Simulation summary

According to r²SCAN molecular dynamics, the recoil ejection of Mo from the surface of MoS₂ monolayer with S partially exchanged for F (2.9 × 10¹⁴ cm⁻²) (Mo pushed directly away from the surface along its normal, 3 Mo-S and 3 Mo-F bonds holding it, 1.51 Å beneath the uppermost atom, 1.40 nm² cell at 0 K) (remark: not checked against measurements) has an est. post-escape outward K.E. of MoF₂ (recoil energy 9.517 eV) of 0.16 eV, an est. post-escape outward K.E. of MoF₃ (recoil energy 10.84 eV) of 0.97 eV, an est. post-escape outward K.E. of MoF₃ (recoil energy 11.83 eV) of 1.55 eV and an est. post-escape outward K.E. of MoF₂ (recoil energy 13.13 eV) of 2.06 eV.